Calculations on Rh on the Hf site in monoclinic HfO2 (charge +1, spin 1, about C1 symmetry, nucleus: Rh with 6 O at 1.84 to 2.14 Å, part of the defect and with the most spin) with HSE06 (remark: transition-metal guests' couplings missed their lab check; the orbital term is left out, and may be large) yield an isotropic hyperfine constant a_iso of rhodium-103 of 38.2 MHz and an anisotropic ¹⁰³Rh hyperfine constant b (A∥ = a + 2b) of -10.9 MHz.
With HSE06, we obtain for Rh on the Ge site in tetragonal GeO2 (charge +1, spin 1, about D2h symmetry, nucleus: Rh with 6 O at 1.91 to 1.92 Å, part of the defect and with the most spin) (remark: transition-metal guests' couplings missed their lab check; the orbital term is left out, and may be large) an isotropic hyperfine constant a_iso of rhodium-103 of 37.6 MHz and an anisotropic ¹⁰³Rh hyperfine constant b (A∥ = a + 2b) of -10.4 MHz.